the study of adsorption in the RPA (on RPBE's orbitals and structures) gives the Nb4AlC3 (0001) surface (space group P63/mmc) a ΔE_RPA(top − best non-top site) for CO of 0.36 eV.
r2SCAN predicts that a neutral missing O atom in Sr4Cu2O7 (space group C2/m) (μ_O at the O-rich limit) has an E_f of 0.2 eV.
r2SCAN predicts that In2Se2S (space group Cc) has a compression modulus of 23 GPa.
r2SCAN gives the Ho3Ni6Ga2 (310) surface (space group Im-3m) (spin-restricted) a surface energy σ of 1.7 J m-2.
r2SCAN predicts that CrNiRh2 (space group P4/mmm) (no spin) has a density of 10.63 g/cm^3, a cohesion energy of 4.68 eV/atom and a DOS at the Fermi level of 1.754 per eV per atom.
r²SCAN, over all directions gives chalcopyrite CdGeP2 (space group I-42d) an electron effective mass of 0.11 m₀.
r2SCAN gives W2OsB2 (space group Pnnm) an average volume per atom of 11 A^3/atom.
r²SCAN+rVV10 predicts that the Ba2Bi2O2Te3 (20-1) surface (space group C2/m) has an electron affinity (semilocal DFT) of 3.31 eV and a VBM depth below vacuum (semi-local functional) of 4.79 eV.
r²SCAN+U (on a learned potential's structures, which DFT didn't relax again where its forces were small, with any size correction from that potential's own relaxations) predicts that NiGe(BO3)2 (space group R-3) (ion: O, by: vacancy, directions: 1) has a V_O hopping barrier E_mig for the easiest percolating pathway of 1.34 eV.
r²SCAN+rVV10 gives the (001) surface of BaLa2O4 (space group Pnma) a surface energy σ of 0.8 J m-2.
r²SCAN+rVV10 predicts that the (10-11) surface of BaIn2P2 (space group P63/mmc) (remark: may be polar) has a surface energy σ of 0.8 J m-2.
LDA predicts that Y3GeN2 (space group P63/mmc) has a density of 6.05 g/cm^3, a decomposition energy ΔEd (compound minus competing phases) of 74 meV atom⁻¹ and a DOS at the Fermi level of 0.18 per eV per atom.